LDA run on MgYSc4Se8 [R3m], Cl_{Se} (next to 1 Mg and 3 Sc), 1 in 16 (remark: doubtful: it includes the strain energy of another functional's geometry) finished: substitutional energy = -0.10 eV
HSE06 run on AgAl7 [Fm-3m], Pd substituting for Ag, 1 in 4 (remark: doubtful: it includes the strain energy of another functional's geometry) finished: substitutional energy = -1.99 eV